Simulation summary

## Mo((CH3)3CN)2(N(CH3)2)2 adsorbed on Si-terminated hexagonal MoSi2(10-11)
optB88-vdW//rev-vdW-DF2 results
remark: the same calculation in rev-vdW-DF2 missed its lab check on binding energies; some starts fell apart, so it may be short-lived
harmonic Gibbs free energy of adsorption at 10 Pa and 200 °C: -0.35 eV
harmonic Gibbs free energy of adsorption at 10 Pa and 300 °C: 0.06 eV
harmonic Gibbs free energy of adsorption at 10 Pa and 400 °C: 0.46 eV

## amorphous SiO$_2$ with 4.1 OH/nm², reaction O-H* + Si(OH)(OtBu)3 → O-Si(OtBu)3* + H2O (Si(OH)(OtBu)3 = tris(tert-butoxy)(hydroxy)silane), cell footprint 1.45 nm²
r2SCAN+rVV10 results
remark: one patch of a glass that a learned potential made; the slab has a lower form
atoms-in-molecules (AIM) charge of the reacting H atom at the transition state: 0.66 e
atoms-in-molecules (AIM) charge of the reacting Si atom at the transition state: 3.32 e

## clean Si(001)-2×1, reaction H2O(g) → OH* + H* (dissociative adsorption; OH goes to the Si atom and H to the Ge atom) at neighbouring atoms of two dimers in one row (bare Si and bare Ge), 2.36 nm² cell
r2SCAN+rVV10 results
remark: not checked against measurements; the adsorbed state is at another site
E$_{ads}$ before reaction (negative = bound): -0.95 eV

## monocation [Pt(C$_2$H$_3$N$_3$)(OH)(H$_2$O)$_2$]⁺ in water solution, square planar, singlet, ligand bound by 1 ring N, protonated at ring N; ligand, in any protonation state: 1,2,4-triazole
B3LYP-D4/C-PCM with no outer waters results
highest harmonic vibrational frequency: 3784 cm-1

## reaction Mo(N(CH3)2)2(NH2)* → Mo(N(CH3)2)2* + NH2* on Mo/N-terminated β-Mo2N(001)
rev-vdW-DF2 results
remark: this method missed its lab check
E$_a$ from the adsorbed reactant: 0.70 eV

## SiIN(CH$_3$)$_2$ on the Si/Ti-terminated C54 TiSi$_2$(131) surface (a < b < c setting)
optB88-vdW//rev-vdW-DF2 results
remark: the same calculation in rev-vdW-DF2 missed its lab check; a bond is so stretched that an adsorbate may be little more than its pieces; some starts fell apart, so it may be short-lived
formation energy against CH$_4$(g), NH$_3$(g), SiH$_4$(g), HI(g) and H$_2$(g): -1.93 eV

## gaseous GaMeBr, name: bromo(methyl)gallium
binary-encounter-Bethe (BEB) theory on Hartree-Fock orbitals with an ωB97M-V threshold results
remark: not checked against measurements
50 eV total electron ionisation (EI) cross-section: 9.99 Å²
70 eV total electron ionisation (EI) cross-section: 10.2 Å²
100 eV total electron ionisation (EI) cross-section: 9.71 Å²
200 eV total electron ionisation (EI) cross-section: 7.53 Å²
500 eV total electron ionisation (EI) cross-section: 4.47 Å²
1000 eV total electron ionisation (EI) cross-section: 2.76 Å²

## P21/c ZrO$_2$ with 6.25% of the cations replaced by Al, charge-balanced by O vacancies at 1.56% site concentration, ε$_{xx}$ = ε$_{yy}$ = +1% referred to the polar phase's (001) plane, this phase's own lowest-energy orientation, one SQS realization, Zr$_{30}$Al$_2$O$_{63}$
DFT-LDA results
remark: not checked against measurements
total energy difference with respect to the Pca2_1 ferroelectric film: -30.1 meV per formula unit